Within r2SCAN meta-GGA, WMoC2 (Pmm2) (+3.38% shear strain between [100] and [010]) is found to have a calculated electronic band gap of 0.00 eV. Experiment gives unstrained WMoC2 (hexagonal, P-6m2) a band gap of 0 eV (a metal, no gap).
Within AM05, Ba3SrTa2O9 (P-3m1) (+1.6% biaxial strain in the (11-20) plane, other dimensions held) is found to have a calculated electronic band gap of 3.44 eV.
Within r²SCAN+rVV10, MgVPCl (P4/mmm) is found to have a calculated electronic band gap of 0.00 eV.
Within HSE06+D3(BJ)-ATM, ordered AlSe0.5S0.5 (P-3m1) is found to have a calculated electronic band gap of 1.93 eV.
Within GGA-PBEsol, IrCo (R-3m) (-1.6% (0001) biaxial strain) is found to have a calculated electronic band gap of 0.00 eV.
Within GGA-PBE, CoAgAl2 (P4/mmm) (at 6 gigapascals) is found to have a calculated electronic band gap of 0.00 eV.
Within GFN1-xTB (tight binding), PbSi5N8 (R-3m) (+0.75% biaxial strain in the (0001) plane) is found to have a calculated electronic band gap of 1.61 eV.
YInGa2N4 (P2/m) was studied in HSE06@PBE (remark: doubtful: the step to a band edge, which was taken from another method's bands, may not hold here), where its calculated electronic band gap equals 1.22 eV.